Calculated properties

HfTaSe4 (C2/m), sheet, 1 layer by DFT-LDA → mean density of states in a window of roughly ±0.2 eV centred on E_F 0.395 states/eV per atom
HfTiSi2 (Pmc21, No. 26), (0 1 0) facet, 15.4 Å slab by r2SCAN+D3(BJ)-ATM+SOC → mean density of states in a window of roughly ±0.2 eV centred on E_F 0.578 states/eV per atom
Ta2BP, (11-20) film, about 8 Å thick (on the ordered crystal's own axes), with Ga for the outermost B by r2SCAN+SOC → mean density of states in a window of roughly ±0.2 eV centred on E_F 0.574 states/eV per atom
TiNbO4 (Cmmm) by GGA-PBEsol → mean density of states in a window of roughly ±0.2 eV centred on E_F 0.563 states/eV per atom
Y5Ru2 (C2/c, No. 15), (0 0 1) facet, 10.7 Å slab by GGA-PBE → mean density of states in a window of roughly ±0.2 eV centred on E_F 0.779 states/eV per atom
ruthenium, (0001) facet, 12.9 Å slab by GGA-PBEsol → mean density of states in a window of roughly ±0.2 eV centred on E_F 0.965 states/eV per atom
Nb2CoCuSn2 (P3m1), (11-20) surface, 8.7 Å film by r²SCAN → mean density of states in a window of roughly ±0.2 eV centred on E_F 0.724 states/eV per atom
Ni2InSb (Pmn21, No. 31), (1 0 0) facet, 3.8 Å slab by GGA-PBEsol → mean density of states in a window of roughly ±0.2 eV centred on E_F 0.728 states/eV per atom
stage-1 LiC6, (10-10) facet, 7.5 Å slab by r²SCAN → mean density of states in a window of roughly ±0.2 eV centred on E_F 0.287 states/eV per atom
rock-salt hafnium carbide (Fm-3m, No. 225), (0 0 1) facet, 6.9 Å slab by GGA-PBEsol → mean density of states in a window of roughly ±0.2 eV centred on E_F 0.171 states/eV per atom
SnTaVS6 (P312, No. 149), 2D form, 2L by r²SCAN → mean density of states in a window of roughly ±0.2 eV centred on E_F 0.528 states/eV per atom, DOS spin polarization near E_F 65.08 %, largest atomic spin magnetic moment 1.669 μ_B
rock-salt scandium antimonide, (0 0 1) facet, 11.5 Å slab by DFT-LDA → mean density of states in a window of roughly ±0.2 eV centred on E_F 0.199 states/eV per atom
iron oxychloride (Pmmn, No. 59), 2D form, 2L by DFT-LDA → mean density of states in a window of roughly ±0.2 eV centred on E_F 1.060 states/eV per atom, DOS spin polarization near E_F -46.59 %, largest atomic spin magnetic moment 3.078 μ_B
Co2NiSi6 (I4/mmm), (100) surface, 5.6 Å film by DFT-LDA (remark: doubtful: the cells may differ in a second way, such as a distortion that only some of them made, so their differences needn't come from the stated change) → mean density of states in a window of roughly ±0.2 eV centred on E_F 0.434 states/eV per atom
NaLaAg2Zn2 (Cm, No. 8), (0 1 0) facet, 9.3 Å slab by GGA-PBE → mean density of states in a window of roughly ±0.2 eV centred on E_F 0.650 states/eV per atom
Sn3Ge2 (P4/mbm, No. 127) by GGA-PBEsol → mean density of states in a window of roughly ±0.2 eV centred on E_F 0.490 states/eV per atom